1. La2Ir2Ga3 (C2/m): r2SCAN hyperbolic window width 0.00 eV, average interband ε₂ between 800 and 2500 nm 30
2. BaAuSn2As (Cmcm): r2SCAN+rVV10 hyperbolic window width 0.00 eV, average interband ε₂ between 800 and 2500 nm 39
3. La4Ge5Si2 (P2/m, monoclinic): r2SCAN hyperbolic window width 0.00 eV, average interband ε₂ between 800 and 2500 nm 38
4. Sr2Rh3ZnGa4 (P-4m2, tetragonal): r2SCAN hyperbolic window width 0.00 eV, average interband ε₂ between 800 and 2500 nm 43
5. SrMg2InSn (I4mm, tetragonal): r2SCAN hyperbolic window width 0.41 eV, average interband ε₂ between 800 and 2500 nm 12
6. Sr2Pt5Zn5 (Pmmm): r2SCAN hyperbolic window width 0.00 eV, average interband ε₂ between 800 and 2500 nm 37
7. YPd2CuAl4 (R-3m, rhombohedral): r2SCAN hyperbolic window width 0.00 eV, average interband ε₂ between 800 and 2500 nm 30
8. Y5CuAg4 (P4/mmm, tetragonal): r2SCAN hyperbolic window width 0.00 eV, average interband ε₂ between 800 and 2500 nm 29
9. SrCuGa3 (I4mm, tetragonal): r2SCAN hyperbolic window width 0.00 eV, average interband ε₂ between 800 and 2500 nm 23
10. Ca2Cu5Ga5 (Pmmm, orthorhombic): r2SCAN hyperbolic window width 0.00 eV, average interband ε₂ between 800 and 2500 nm 41
11. BaPdBi (P-6m2, hexagonal): r2SCAN+rVV10 hyperbolic window width 0.41 eV, average interband ε₂ between 800 and 2500 nm 10
12. MgHfPt4Zn2 (P4/mmm): r2SCAN hyperbolic window width 0.00 eV, average interband ε₂ between 800 and 2500 nm 28
13. AgAu4Sb (Cmmm, orthorhombic): r2SCAN hyperbolic window width 0.00 eV, average interband ε₂ between 800 and 2500 nm 34
14. Y3Mg3PdCu2 (P-62m, hexagonal): r2SCAN hyperbolic window width 0.00 eV, average interband ε₂ between 800 and 2500 nm 37
15. LuPt2Si2 (I4/mmm, tetragonal): r2SCAN hyperbolic window width 0.00 eV, average interband ε₂ between 800 and 2500 nm 29
16. Sn2P (Cmcm): r2SCAN hyperbolic window width 0.00 eV, average interband ε₂ between 800 and 2500 nm 61
17. YCu2AlGe (I4mm, tetragonal): r2SCAN hyperbolic window width 0.00 eV, average interband ε₂ between 800 and 2500 nm 18
18. La6SeS5 (C2/m, monoclinic): r2SCAN+rVV10 hyperbolic window width 0.00 eV, average interband ε₂ between 800 and 2500 nm 7.0
19. CaLa2Ag (Immm, orthorhombic): r2SCAN hyperbolic window width 0.00 eV, average interband ε₂ between 800 and 2500 nm 46
20. CaSc3Pd4 (P4/mmm, tetragonal): r2SCAN hyperbolic window width 0.00 eV, average interband ε₂ between 800 and 2500 nm 27
21. hexagonal cupric sulfide: r2SCAN hyperbolic window width 0.98 eV, average interband ε₂ between 800 and 2500 nm 3.8
22. La2Ag6Zn (P-3m1, trigonal): r2SCAN hyperbolic window width 0.00 eV, average interband ε₂ between 800 and 2500 nm 40
23. K2Cu2MgSe4 (C2/m): r2SCAN hyperbolic window width 0.49 eV, average interband ε₂ between 800 and 2500 nm 4.1
24. Sc3Mg2Cu3 (Immm, orthorhombic): r2SCAN hyperbolic window width 0.00 eV, average interband ε₂ between 800 and 2500 nm 27
25. Zn2Ga5 (C2/c): r2SCAN hyperbolic window width 0.00 eV, average interband ε₂ between 800 and 2500 nm 67
26. CaNiGa5 (P4/mmm, tetragonal): r2SCAN hyperbolic window width 0.00 eV, average interband ε₂ between 800 and 2500 nm 44
27. La6CuAg5 (Cmmm, orthorhombic): r2SCAN hyperbolic window width 0.00 eV, average interband ε₂ between 800 and 2500 nm 23
28. LaPdPtIn2 (P4/nmm, tetragonal): r2SCAN hyperbolic window width 0.00 eV, average interband ε₂ between 800 and 2500 nm 38
29. CaIn2SnTe4 (P2/m, monoclinic): r2SCAN+rVV10 hyperbolic window width 0.00 eV, average interband ε₂ between 800 and 2500 nm 13
30. CaNi3Ge2 (P6/mmm): r2SCAN hyperbolic window width 0.00 eV, average interband ε₂ between 800 and 2500 nm 30
31. HfCu3Zn (P21/m): r2SCAN hyperbolic window width 0.00 eV, average interband ε₂ between 800 and 2500 nm 47
32. SrPd2Sn2 (C2/m, monoclinic): r2SCAN hyperbolic window width 0.00 eV, average interband ε₂ between 800 and 2500 nm 23